With r²SCAN, we obtain for La5Sc4Ga4 [I4/m] an average Bader charge of La of 1.01 e, an average Bader charge of Sc of 1.00 e and an average Bader charge of Ga of -2.20 e.

With r²SCAN, we obtain for Ti5Mn4Al [P4/mmm] an average Bader charge of Ti of 1.09 e, an average Bader charge of Mn of -1.18 e and an average Bader charge of Al of -0.75 e.

Calculations on Ca3Ag4In4 [Immm] with r²SCAN yield an average Bader charge of Ca of 1.40 e, an average Bader charge of Ag of -0.90 e and an average Bader charge of In of -0.15 e.

Calculations on NbO$_{8}$Te$_{2}$Y [Cmce, orthorhombic] with r²SCAN yield an average Bader charge of Y of 2.33 e, an average Bader charge of Nb of 2.88 e, an average Bader charge of Te of 2.41 e and an average Bader charge of O of -1.25 e.

Calculations on Pt$_{6}$SnTl [P4/mmm, tetragonal] with r²SCAN yield an average Bader charge of Pt of -0.33 e, an average Bader charge of Tl of 0.69 e and an average Bader charge of Sn of 1.28 e.

Calculations on Ga$_{5}$Pt$_{3}$Sr$_{2}$ [Ibam, orthorhombic] with r²SCAN yield an average Bader charge of Sr of 1.40 e, an average Bader charge of Pt of -1.29 e and an average Bader charge of Ga of 0.21 e.

With r2SCAN+rVV10, we obtain for C$_{12}$H$_{14}$N$_{2}$O$_{3}$S [P$\bar{1}$, triclinic] an average Bader charge of C of 0.15 e, an average Bader charge of H of 0.09 e, an average Bader charge of O of -1.34 e, an average Bader charge of N of -1.44 e and an average Bader charge of S of 3.82 e.

Calculations on CsGd2CuTeS3 [Cmcm] with r2SCAN+rVV10 yield an average Bader charge of Cs of 0.79 e, an average Bader charge of Gd of 1.86 e, an average Bader charge of Cu of 0.46 e, an average Bader charge of Te of -1.25 e and an average Bader charge of S of -1.24 e.

Calculations on RhZn$_{5}$ [Cmmm, orthorhombic] with r²SCAN yield an average Bader charge of Rh of -0.70 e and an average Bader charge of Zn of 0.14 e.

With r²SCAN, we obtain for AgAuCuGa [F$\bar{4}$3m, cubic] an average Bader charge of Cu of 0.25 e, an average Bader charge of Ag of -0.07 e, an average Bader charge of Au of -0.73 e and an average Bader charge of Ga of 0.55 e.

Calculations on CrO$_{6}$SbZn$_{2}$ [P2$_{1}$/m, monoclinic] with r2SCAN+U yield an average Bader charge of Zn of 1.36 e, an average Bader charge of Cr of 1.91 e, an average Bader charge of Sb of 3.06 e and an average Bader charge of O of -1.28 e.

Calculations on AgAs$_{2}$Ce [P4/nmm, tetragonal] with r²SCAN yield an average Bader charge of Ce of 1.61 e, an average Bader charge of Ag of 0.02 e and an average Bader charge of As of -0.81 e.

With r2SCAN+rVV10, we obtain for AsCl$_{3}$F$_{6}$Se [P2$_{1}$/c, monoclinic] an average Bader charge of As of 3.26 e, an average Bader charge of Se of 1.45 e, an average Bader charge of Cl of -0.18 e and an average Bader charge of F of -0.70 e.

Calculations on Au$_{2}$Pd$_{5}$Zr [Pbam, orthorhombic] with r²SCAN yield an average Bader charge of Zr of 1.87 e, an average Bader charge of Pd of -0.21 e and an average Bader charge of Au of -0.42 e.

Calculations on Bi$_{3}$C$_{3}$Sc$_{4}$Y$_{2}$ [C2/c, monoclinic] with r²SCAN yield an average Bader charge of Y of 1.71 e, an average Bader charge of Sc of 1.63 e, an average Bader charge of C of -2.31 e and an average Bader charge of Bi of -1.00 e.

With r2SCAN+U, we obtain for H$_{2}$NaNpO$_{4}$ [P2$_{1}$2$_{1}$2$_{1}$, orthorhombic] an average Bader charge of Na of 0.89 e, an average Bader charge of Np of 2.73 e, an average Bader charge of O of -1.20 e and an average Bader charge of H of 0.59 e.

Calculations on Fe$_{3}$Ge$_{2}$Sn [P6/mmm, hexagonal] with r²SCAN yield an average Bader charge of Fe of 0.11 e, an average Bader charge of Sn of 0.12 e and an average Bader charge of Ge of -0.23 e.

With r²SCAN, we obtain for Na2GeO3 [Cmc21] an average Bader charge of Na of 0.88 e, an average Bader charge of Ge of 2.41 e and an average Bader charge of O of -1.39 e.

With r²SCAN, we obtain for Am$_{3}$BiO$_{14}$Ru$_{4}$ [R$\bar{3}$m, rhombohedral] an average Bader charge of Bi of 1.95 e, an average Bader charge of Am of 2.14 e, an average Bader charge of Ru of 1.85 e and an average Bader charge of O of -1.13 e.

With r²SCAN, we obtain for HV$_{2}$ [I4$_{1}$/amd, tetragonal] an average Bader charge of V of 0.36 e and an average Bader charge of H of -0.71 e.

With r2SCAN+rVV10, we obtain for H2SeO3 [P212121] an average Bader charge of H of 0.65 e, an average Bader charge of Se of 2.13 e and an average Bader charge of O of -1.14 e.

Calculations on CoGd$_{6}$Te$_{2}$ [P$\bar{6}$2m, hexagonal] with r2SCAN+rVV10 yield an average Bader charge of Gd of 0.90 e, an average Bader charge of Co of -2.09 e and an average Bader charge of Te of -1.66 e.

Calculations on Co$_{2}$Fe$_{12}$O$_{24}$Zn$_{3}$ [Imm2, orthorhombic] with r2SCAN+U yield an average Bader charge of Zn of 1.36 e, an average Bader charge of Co of 1.62 e, an average Bader charge of Fe of 1.91 e and an average Bader charge of O of -1.26 e.

With r2SCAN+rVV10, we obtain for C$_{16}$H$_{20}$N$_{2}$O$_{2}$ [P2$_{1}$, monoclinic] an average Bader charge of C of 0.21 e, an average Bader charge of H of 0.04 e, an average Bader charge of O of -1.25 e and an average Bader charge of N of -0.91 e.

Calculations on Br$_{8}$KOsTl$_{2}$ [P2/m, monoclinic] with r2SCAN+rVV10 yield an average Bader charge of K of 0.86 e, an average Bader charge of Tl of 0.72 e, an average Bader charge of Os of 1.17 e and an average Bader charge of Br of -0.43 e.

Calculations on K5YbMo4O16 [C2/c] with r²SCAN yield an average Bader charge of K of 0.88 e, an average Bader charge of Yb of 2.24 e, an average Bader charge of Mo of 2.70 e and an average Bader charge of O of -1.09 e.

Calculations on Ni3Pt7 [P-1] with r²SCAN yield an average Bader charge of Ni of 0.49 e and an average Bader charge of Pt of -0.21 e.

Calculations on Bi$_{34}$Br$_{37}$Ir$_{3}$ [P1, triclinic] with r2SCAN+rVV10 yield an average Bader charge of Bi of 0.75 e, an average Bader charge of Ir of -1.24 e and an average Bader charge of Br of -0.59 e.

With r²SCAN, we obtain for CuPdZn [P2$_{1}$/m, monoclinic] an average Bader charge of Pd of -0.47 e, an average Bader charge of Cu of 0.08 e and an average Bader charge of Zn of 0.38 e.

Calculations on GdNi7O12 [Im-3] with r2SCAN+U yield an average Bader charge of Gd of 2.20 e, an average Bader charge of Ni of 1.47 e and an average Bader charge of O of -1.04 e.

Calculations on NiPt6Cu [C2/m] with r²SCAN yield an average Bader charge of Ni of 0.54 e, an average Bader charge of Pt of -0.17 e and an average Bader charge of Cu of 0.47 e.

With r²SCAN, we obtain for FrK(ClO₄)₂ [R3̄m, #166] an average Bader charge of Fr of 0.96 e, an average Bader charge of K of 0.91 e, an average Bader charge of Cl of 3.32 e and an average Bader charge of O of -1.06 e.